Calculated properties

compound & symmetry & system & method & remark & result \\
\hline
Ag1 Cu1 Ge2 N2 O2 & Pm & - & r2SCAN meta-GGA & - & mean atomic volume 14.0 Å^3/atom \\
Al1 In1 Mo2 O8 & P-3m1 & - & DFT (PBEsol) & - & ε∞ (isotropic average) 3.687; directionally averaged long-wavelength refractive index 1.920; refractive index difference ne − no -0.097 \\
Rh2 Sn1 V1 & I4/mmm & - & WC & - & D(E) averaged from about 0.4 eV below to about 0.4 eV above EF 0.863 states/eV per atom; electron spin polarization in an energy window around EF 55.87 %; largest local magnetic moment (spin contribution) 1.204 Bohr magnetons \\
Cu1 F1 Sr1 Te1 & P4/nmm & +2.4% strain along the [100] axis, no transverse cell relaxation & DFT (PBEsol) & doubtful & ε∞ (isotropic average) 6.950; directionally averaged long-wavelength refractive index 2.636 \\